Computed values

w-AlN, Zr_Al-Y_Al complex, charge 0, spin 1/2, about Cs symmetry, nucleus: Al with 4 N at 1.82 to 1.91 Å, 3.29 Å from the atom with the most spin, mean of 2 alike / r2SCAN on HSE06 geometries / quadrupole coupling constant CQ(²⁷Al) 3.36 MHz / spin-up minus spin-down electron count in the atom's Voronoi cell 0.008 electrons